{"compound": "B at the Σ13 (431)[-111] symmetric tilt grain boundary in bcc W", "system": "one solute atom per 1.02 nm²", "method": "r2SCAN meta-GGA", "remark": "only its sign was checked against measurements", "effect of solute on work of separation, per solute atom, Rice-Wang (positive = cohesion-enhancing, negative = embrittling), without solute rearrangement to other surface sites [eV]": 0.65, "areal change in separation energy caused by the solute, with no solute rearrangement to other sites on the fracture surface [J/m^2]": 0.10}
{"compound": "Ta at the coincidence interface of Ru(0001) with two sheets of graphene", "system": "one solute atom per 0.82 nm², matched at 13:16 surface cells, rotated by 13.9°, graphene strained by -1% and -1%", "method": "RPBE+D4", "remark": "the same calculation in r2SCAN missed its lab check; an idealized interface, with no sites tried inside the graphene; its dispersion energy is unsure; its electronic state is unsure", "Rice–Wang ΔW_sep per solute atom (solute on the graphene fracture surface, < 0 if embrittling) [eV]": 7.36}
{"compound": "Ni at the coincidence-site interface formed by Ru(0001) and WC-structure TaN(0001) with Ta termination", "system": "one solute per 1.01 nm² of interface, lattice-matched at 16:13 surface cells with a 13.9° twist, mismatch strain of 2.2% and 2.2% taken up by TaN", "method": "RPBE", "remark": "the same calculation in r2SCAN missed its lab check; an idealized interface, with no sites tried inside the TaN; the conductor would break within itself first", "ΔW_sep per solute atom (Rice-Wang), solute on the TaN fracture surface, negative for embrittlement [eV]": -0.31}
{"compound": "Sb_Si substitutional defect at the coincidence interface formed by the Si-terminated (111) surfaces of NiSi2 and zinc-blende SiC", "system": "one solute per 1.13 nm² of interface, lattice-matched at 9:13 surface cells with a 13.9° twist, mismatch strain of 2.9% and 2.9% taken up by SiC", "method": "RPBE", "remark": "the same calculation in r2SCAN missed its lab check; an idealized interface, with no sites tried inside the SiC; the conductor would break within itself first", "ΔW_sep per solute atom (Rice-Wang), solute on the NiSi2 fracture surface, negative for embrittlement [eV]": -1.38}
{"compound": "interstitial boron at the (210)[001] Σ5 symmetric tilt grain boundary of fluorite NiSi2", "system": "one segregated atom for every 1.30 nm² of boundary", "method": "r2SCAN meta-GGA", "remark": "not checked against measurements; may depend strongly on the coverage; the cut leaves faces that lie above the crystal's plain ones", "free-surface minus interface segregation energy per solute atom (Rice-Wang, negative = embrittling), with the most stable site on either fracture surface [eV]": -0.04, "change in the Griffith work of interfacial separation due to the solute (most stable site on either fracture surface) [J/m^2]": 0.00}
{"compound": "Ar at the coincidence interface of Cu(111) with bcc Ta(110)", "system": "one solute atom per 0.78 nm², matched at 14:10 surface cells, rotated by 10.2°, Ta strained by 3.1% and -2.7%", "method": "r2SCAN meta-GGA", "remark": "this method missed its lab check; an idealized interface, with no sites tried inside the Ta; the conductor would break within itself first", "Rice-Wang change in work of separation per solute atom, solute on the Ta fracture surface (negative if embrittling) [eV]": -5.46, "work of separation with solute minus that without, per area (solute on the Ta side of the fracture) [J/m^2]": -1.13}
{"compound": "Hf impurity at the coincidence-matched Cu(111)/bilayer-graphene heterointerface", "system": "1 solute atom/0.66 nm², supercell matching 12:13 surface cells, rotation θ = 16.1°, ε(graphene) = -1.5%, -1.5%", "method": "rev-vdW-DF2", "remark": "the same calculation in r2SCAN missed its lab check; an idealized interface, with no sites tried inside the graphene", "Rice–Wang ΔW_sep per solute atom (solute on the graphene fracture surface, < 0 if embrittling) [eV]": 5.15}
{"compound": "palladium at the coincidence-lattice interface of ruthenium (0001) with the nitrogen-terminated (111) face of TiN", "system": "one solute per 1.01 nm² of interface, lattice-matched at 16:13 surface cells with a 13.9° twist, mismatch strain of 0.3% and 0.3% taken up by TiN", "method": "r2SCAN meta-GGA", "remark": "this method missed its lab check; an idealized interface, with no sites tried inside the TiN", "Rice-Wang change in work of separation per solute atom, solute on the Ru fracture surface (negative if embrittling) [eV]": -0.45, "work of separation with solute minus that without, per area (solute on the Ru side of the fracture) [J/m^2]": -0.07}
{"compound": "Al at the coincidence interface of Cu(111) with two sheets of 2H-MoS2", "system": "one solute per 1.04 nm² of interface, lattice-matched at 19:12 surface cells with a 6.6° twist, mismatch strain of -0.2% and -0.2% taken up by MoS2", "method": "RPBE+D4", "remark": "the same calculation in r2SCAN missed its lab check; an idealized interface, with no sites tried inside the MoS2; includes a transfer of charge that parted faces wouldn't have", "ΔW_sep per solute atom (Rice-Wang), solute on the MoS2 fracture surface, negative for embrittlement [eV]": 2.63}
{"compound": "nickel at the coincidence interface of rhodium (111) with silicon-terminated 3C-SiC(111)", "system": "one solute per 0.75 nm² of interface, lattice-matched at 4:3 surface cells with a 30° twist, mismatch strain of 0.7% and 0.7% taken up by SiC", "method": "RPBE", "remark": "the same calculation in r2SCAN missed its lab check; an idealized interface, with no sites tried inside the SiC; the conductor would break within itself first", "Rice-Wang change in work of separation per solute atom, solute on the Rh fracture surface (negative if embrittling) [eV]": -0.02}
{"compound": "Ti at the coincidence interface of Ir(111) with Si-terminated 3C-SiC(111)", "system": "one solute atom per 0.77 nm², matched at 4:3 surface cells, rotated by 30°, SiC strained by 1.9% and 1.9%", "method": "r2SCAN meta-GGA", "remark": "this method missed its lab check; an idealized interface, with no sites tried inside the SiC; the conductor would break within itself first; includes a transfer of charge that parted faces wouldn't have", "ΔW_sep per solute atom (Rice-Wang), solute on the SiC fracture surface, negative for embrittlement [eV]": 2.84, "change in Griffith work of interfacial separation due to the solute, per unit area, solute on the SiC free surface after cleavage [J/m^2]": 0.59}
{"compound": "nitrogen impurity at the CSL Σ5 (210)[001] symmetric tilt boundary in fcc gold", "system": "one segregated atom for every 0.76 nm² of boundary", "method": "r2SCAN meta-GGA", "remark": "only its sign was checked against measurements", "effect of solute on work of separation, per solute atom, Rice-Wang (positive = cohesion-enhancing, negative = embrittling), without solute rearrangement to other surface sites [eV]": -0.59, "areal change in separation energy caused by the solute, with no solute rearrangement to other sites on the fracture surface [J/m^2]": -0.12}
{"compound": "interstitial O at the Σ5 (210)[001] symmetric tilt grain boundary in rock-salt TiN", "system": "one solute atom per 0.80 nm²", "method": "r2SCAN meta-GGA", "remark": "not checked against measurements", "free-surface minus interface segregation energy per solute atom (Rice-Wang, negative = embrittling), with the most stable site on either fracture surface [eV]": -1.09, "change in the Griffith work of interfacial separation due to the solute (most stable site on either fracture surface) [J/m^2]": -0.22, "fracture-surface segregation energy, lowest over the sites of both surfaces, relative to interstitial solute in bulk TiN (negative = attractive) [eV]": -6.52}
{"compound": "Cr at the (11-23)[1-100] symmetric tilt grain boundary of hcp Ru", "system": "one segregated atom for every 0.83 nm² of boundary", "method": "RPBE", "remark": "only its sign in r2SCAN was checked against measurements", "free-surface minus interface segregation energy per solute atom (Rice-Wang, negative = embrittling), with the most stable site on either fracture surface [eV]": -0.08}
{"compound": "interstitial B at the NiAl(110)/N-terminated wurtzite AlN(000-1) coincidence interface", "system": "one solute per 0.93 nm² of interface, lattice-matched at 8:11 surface cells with a 12.4° twist, mismatch strain of 3.7% and -2.7% taken up by AlN", "method": "r2SCAN meta-GGA", "remark": "this method missed its lab check; an idealized interface, with no sites tried inside the AlN; the fracture surfaces are metastable; the conductor would break within itself first", "ΔW_sep per solute atom (Rice-Wang), solute on the NiAl fracture surface, negative for embrittlement [eV]": -0.24, "change in Griffith work of interfacial separation due to the solute, per unit area, solute on the NiAl free surface after cleavage [J/m^2]": -0.04}
{"compound": "interstitial C at the (112)[1-10] symmetric tilt grain boundary in C11b WSi2", "system": "one segregated atom for every 0.82 nm² of boundary", "method": "RPBE", "remark": "not checked against measurements", "free-surface minus interface segregation energy per solute atom (Rice-Wang, negative = embrittling), with the most stable site on either fracture surface [eV]": -1.30}
{"compound": "interfacial Nb at coincident Cu(111)/Ru(0001)", "system": "one impurity atom per 0.72 nm², near-coincidence match of 13:12 surface cells, in-plane rotation 16.1°, misfit accommodated by straining the ruthenium -2.7% and -2.7%", "method": "r2SCAN meta-GGA", "remark": "this method missed its lab check; an idealized interface, with no sites tried inside the Ru; the conductor would break within itself first", "Rice-Wang change in work of separation per solute atom, solute on the Ru fracture surface (negative if embrittling) [eV]": 0.39, "work of separation with solute minus that without, per area (solute on the Ru side of the fracture) [J/m^2]": 0.09}
{"compound": "Si-site S at the coincidence heterointerface of NiSi2(111) (Si termination) with TaN(0001) (WC prototype, Ta termination)", "system": "one solute per 0.88 nm² of interface, lattice-matched at 7:12 surface cells with a 10.9° twist, mismatch strain of -1% and -1% taken up by TaN", "method": "r2SCAN meta-GGA", "remark": "this method missed its lab check; an idealized interface, with no sites tried inside the TaN; the host has moments that may be an artifact; the conductor would break within itself first", "ΔW_sep per solute atom (Rice-Wang), solute on the TaN fracture surface, negative for embrittlement [eV]": -3.35, "change in Griffith work of interfacial separation due to the solute, per unit area, solute on the TaN free surface after cleavage [J/m^2]": -0.61}
{"compound": "silicon at the asymmetric Σ9 (111)/(-1-15)[1-10] tilt boundary in face-centered cubic copper", "system": "one segregated atom for every 1.00 nm² of boundary", "method": "RPBE", "remark": "only its sign in r2SCAN was checked against measurements", "effect of solute on work of separation, per solute atom, Rice-Wang (positive = cohesion-enhancing, negative = embrittling), without solute rearrangement to other surface sites [eV]": 0.02}
{"compound": "Ti substituting for Co at the coincidence interface of Si-terminated CoSi2(111) with N-terminated WC-type TaN(0001)", "system": "one solute per 0.86 nm² of interface, lattice-matched at 7:12 surface cells with a 10.9° twist, mismatch strain of -2.2% and -2.2% taken up by TaN", "method": "r2SCAN meta-GGA", "remark": "this method missed its lab check; an idealized interface, with no sites tried inside the TaN; a lower structure may exist; the clean interface may be only metastable; the conductor would break within itself first; the fracture surfaces are metastable", "ΔW_sep per solute atom (Rice-Wang), solute on the TaN fracture surface, negative for embrittlement [eV]": -1.12, "change in Griffith work of interfacial separation due to the solute, per unit area, solute on the TaN free surface after cleavage [J/m^2]": -0.21}
{"compound": "substitutional Ru (for Sc) at the Al3Sc/wurtzite-AlN (111)/(000-1) coincidence interface, AlN N-terminated", "system": "one solute per 1.16 nm² of interface, lattice-matched at 4:13 surface cells with a 13.9° twist, mismatch strain of 3.2% and 3.2% taken up by AlN", "method": "r2SCAN meta-GGA", "remark": "this method missed its lab check; an idealized interface, with no sites tried inside the AlN; the fracture surfaces are metastable; the conductor would break within itself first; includes a transfer of charge that parted faces wouldn't have", "ΔW_sep per solute atom (Rice-Wang), solute on the AlN fracture surface, negative for embrittlement [eV]": 2.03, "change in Griffith work of interfacial separation due to the solute, per unit area, solute on the AlN free surface after cleavage [J/m^2]": 0.28}
{"compound": "Zr at the Mo(110)/β-Si3N4(0001) coincidence interface", "system": "one solute per 1.05 nm² of interface, lattice-matched at 15:2 surface cells with a 19.5° twist, mismatch strain of 3.6% and 1.5% taken up by Si3N4", "method": "DFT (PBEsol)", "remark": "the same calculation in r2SCAN missed its lab check; an idealized interface, with no sites tried inside the Si3N4; the fracture surfaces are metastable", "Rice-Wang change in work of separation per solute atom, solute on the Mo fracture surface (negative if embrittling) [eV]": 0.39}
{"compound": "P substituting for Mo at the coincidence interface of tetragonal MoSi2(110) with TiN(001)", "system": "one solute atom per 1.06 nm², matched at 6:12 surface cells, rotated by 1.7°, TiN strained by 2.7% and -3.8%", "method": "DFT (PBEsol)", "remark": "the same calculation in r2SCAN missed its lab check; an idealized interface, with no sites tried inside the TiN", "ΔW_sep per solute atom (Rice-Wang), solute on the TiN fracture surface, negative for embrittlement [eV]": -0.08}
{"compound": "Ta substituting for Si at the (131) twin boundary in C54 TiSi2", "system": "one solute atom per 0.73 nm², with a the shortest axis and c the longest", "method": "DFT (PBEsol)", "remark": "not checked against measurements", "effect of solute on work of separation, per solute atom, Rice-Wang (positive = cohesion-enhancing, negative = embrittling), without solute rearrangement to other surface sites [eV]": 0.22}
{"compound": "Ga at the Cu(111)/TiN(111) coincidence interface with Ti-terminated TiN", "system": "one solute per 0.66 nm² of interface, lattice-matched at 4:3 surface cells with a 30° twist, mismatch strain of -2.4% and -2.4% taken up by TiN", "method": "RPBE", "remark": "the same calculation in r2SCAN missed its lab check; an idealized interface, with no sites tried inside the TiN; the conductor would break within itself first", "Rice-Wang change in work of separation per solute atom, solute on the Cu fracture surface (negative if embrittling) [eV]": -0.08}
{"compound": "Ti substituting for Si at the (211) twin boundary in C11b MoSi2", "system": "one solute atom per 0.85 nm²", "method": "r2SCAN meta-GGA", "remark": "not checked against measurements", "effect of solute on work of separation, per solute atom, Rice-Wang (positive = cohesion-enhancing, negative = embrittling), without solute rearrangement to other surface sites [eV]": 1.44, "areal change in separation energy caused by the solute, with no solute rearrangement to other sites on the fracture surface [J/m^2]": 0.27, "surface segregation energy from a substitutional site in bulk MoSi2, solute left at its as-cleaved site (negative if bound) [eV]": -0.77}
{"compound": "Mn on the Si site at the (111) twin boundary in MnP-type NiSi", "system": "one segregated atom for every 1.14 nm² of boundary", "method": "r2SCAN meta-GGA", "remark": "not checked against measurements; the cut leaves faces that lie above the crystal's plain ones", "effect of solute on work of separation, per solute atom, Rice-Wang (positive = cohesion-enhancing, negative = embrittling), without solute rearrangement to other surface sites [eV]": -0.42, "areal change in separation energy caused by the solute, with no solute rearrangement to other sites on the fracture surface [J/m^2]": -0.06, "surface segregation energy from a substitutional site in bulk NiSi, solute left at its as-cleaved site (negative if bound) [eV]": -0.41}
{"compound": "Ge at the coincidence-site interface formed by Mo(110) and 3C-SiC(111) with Si termination", "system": "one solute per 0.84 nm² of interface, lattice-matched at 6:5 surface cells with a 19.5° twist, mismatch strain of 2.3% and 0.2% taken up by SiC", "method": "DFT (PBEsol)", "remark": "the same calculation in r2SCAN missed its lab check; an idealized interface, with no sites tried inside the SiC; includes a transfer of charge that parted faces wouldn't have", "ΔW_sep per solute atom (Rice-Wang), solute on the SiC fracture surface, negative for embrittlement [eV]": -1.04}
{"compound": "N interstitial at the coincidence-site-lattice interface between IrAl(110) and O-terminated α-SiO2(0001) (quartz)", "system": "one solute per 1.27 nm² of interface, lattice-matched at 10:6 surface cells with a 0° twist, mismatch strain of 1.4% and -0.6% taken up by SiO2", "method": "r2SCAN meta-GGA", "remark": "this method missed its lab check; an idealized interface, with no sites tried inside the SiO2; the partner has distorted; the host has moments that may be an artifact; the conductor would break within itself first; the fracture surfaces are metastable; the bare oxygen-rich face may have a lower form", "ΔW_sep per solute atom (Rice-Wang), solute on the IrAl fracture surface, negative for embrittlement [eV]": -0.82, "change in Griffith work of interfacial separation due to the solute, per unit area, solute on the IrAl free surface after cleavage [J/m^2]": -0.10}
{"compound": "Ta at the coherent Rh(111)/Ru(0001) interface", "system": "one impurity atom per 0.75 nm², near-coincidence match of 1:1 surface cells, in-plane rotation 0°, misfit accommodated by straining the ruthenium -0.6% and -0.6%", "method": "r2SCAN meta-GGA", "remark": "this method missed its lab check; an idealized interface, with no sites tried inside the Ru; the host has moments that may be an artifact; the conductor would break within itself first", "Rice-Wang change in work of separation per solute atom, solute on the Rh fracture surface (negative if embrittling) [eV]": -0.57, "work of separation with solute minus that without, per area (solute on the Rh side of the fracture) [J/m^2]": -0.12}
{"compound": "interfacial Mn at coincident Mo(110)/Ti(0001)", "system": "one impurity atom per 1.05 nm², near-coincidence match of 15:14 surface cells, in-plane rotation 0.4°, misfit accommodated by straining the titanium 1.4% and -0.6%", "method": "r2SCAN meta-GGA", "remark": "this method missed its lab check; an idealized interface, with no sites tried inside the Ti; the partner has distorted; the host has moments that may be an artifact", "Rice-Wang change in work of separation per solute atom, solute on the Mo fracture surface (negative if embrittling) [eV]": 0.38, "work of separation with solute minus that without, per area (solute on the Mo side of the fracture) [J/m^2]": 0.06}
{"compound": "Zn at the coincidence interface of Rh(111) with Ta-terminated WC-type TaN(0001)", "system": "one solute atom per 1.00 nm², matched at 16:13 surface cells, rotated by 13.9°, TaN strained by 1.5% and 1.5%", "method": "DFT (PBEsol)", "remark": "the same calculation in r2SCAN missed its lab check; an idealized interface, with no sites tried inside the TaN; the conductor would break within itself first", "Rice-Wang change in work of separation per solute atom, solute on the Rh fracture surface (negative if embrittling) [eV]": -0.51}